With r²SCAN molecular dynamics, we obtain for the Si PKA in ordered Si0.5Ge0.5 (F-43m, No. 216) (PKA bonded to 4 Ge, 144-atom supercell, 0 K, recoil along [1 1 0.17], 28° from the direction to a bonded neighbor, impact parameter 0.5 Å relative to the Si atom 3.9 Å ahead) (remark: not checked against measurements) a stored defect energy after relaxation (22.6 eV PKA) of 2.96 eV, a stored defect energy after relaxation (24.8 eV PKA) of 2.87 eV, a stored defect energy after relaxation (35.7 eV PKA) of 2.97 eV and a stored defect energy after relaxation (42.8 eV PKA) of 7.15 eV.
With PBEsol on r²SCAN geometries, we obtain for the C PKA in SiC (F-43m, No. 216) (29.7 eV PKA bonded to 4 Si, 184-atom supercell, 0 K, recoil along [-0.08 -1 -0.75], 33° from the direction to a bonded neighbor, impact parameter 0.5 Å relative to the C atom 3.0 Å ahead, single trajectory) (remark: not checked against measurements) a stored energy of the relaxed damage of 5.76 eV.